Relaxed structures from a DFT study of these cases:
- Ba5Zr4O13 (Ccce)
- Ruddlesden-Popper Ba5Zr4O13; stress-free
- perovskite BaZrO3; stress-free
- rock-salt BaO; stress-free

They can include metastable forms, forms that only their symmetry keeps from distorting, and reference structures, such as a clean host or a free molecule. Many lattices were held, and may come from another functional. Learned potentials proposed many of the starting structures, and made any amorphous part.

A crystal, started in the Ruddlesden–Popper n = 4 structure (Ba5Zr4O13), relaxed in PBEsol with the lattice free:
{"group": "C2/c", "cell": {"a": 38.335, "b": 5.92, "c": 5.908, "beta": 90.03}, "sites": [["Ba", "4e", 0, 0.25, 0.25], ["Ba", "8f", 0.1084, 0.2502, 0.249], ["Ba", "8f", 0.2138, 0.2447, 0.2497], ["O", "4e", 0, 0.2229, 0.75], ["O", "8f", 0.0516, 0.4939, 0.0059], ["O", "8f", 0.0574, 0.0061, 0.4937], ["O", "8f", 0.1089, 0.2755, 0.7503], ["O", "8f", 0.1608, 0.001, 0.0009], ["O", "8f", 0.1659, 0.4989, 0.4988], ["O", "8f", 0.2182, 0.2259, 0.7503], ["Zr", "8f", 0.0545, 0.2499, 0.7497], ["Zr", "8f", 0.1641, 0.2504, 0.7497]]}

A crystal, started in the Ruddlesden–Popper n = 4 structure (Ba5Zr4O13), relaxed in r2SCAN+rVV10 with the lattice free:
{"group": "Ccce", "origin": 2, "cell": {"a": 5.93, "b": 38.561, "c": 5.93}, "sites": [["Ba", "4a", 0, 0.25, 0.25], ["Ba", "8f", 0, 0.0362, 0.25], ["Ba", "8f", 0, 0.1417, 0.25], ["O", "4b", 0, 0.25, 0.75], ["O", "8f", 0, 0.032, 0.75], ["O", "8f", 0, 0.1412, 0.75], ["O", "16i", 0.249, 0.1956, 0.001], ["O", "16i", 0.2498, 0.0869, 0.4998], ["Zr", "8f", 0, 0.0861, 0.75], ["Zr", "8f", 0, 0.1955, 0.75]]}

A crystal, started in the Ruddlesden–Popper n = 4 structure (Ba5Zr4O13), relaxed in LDA with the lattice free:
{"group": "C2/c", "cell": {"a": 38.015, "b": 5.878, "c": 5.86, "beta": 90.05}, "sites": [["Ba", "4e", 0, 0.2503, 0.25], ["Ba", "8f", 0.1085, 0.2501, 0.2485], ["Ba", "8f", 0.2139, 0.2445, 0.2495], ["O", "4e", 0, 0.2179, 0.75], ["O", "8f", 0.051, 0.4928, 0.0069], ["O", "8f", 0.0579, 0.0072, 0.4925], ["O", "8f", 0.109, 0.2801, 0.7504], ["O", "8f", 0.1604, 0.0012, 0.0009], ["O", "8f", 0.1663, 0.4987, 0.4985], ["O", "8f", 0.2184, 0.2225, 0.7505], ["Zr", "8f", 0.0545, 0.2499, 0.7496], ["Zr", "8f", 0.1641, 0.2505, 0.7495]]}
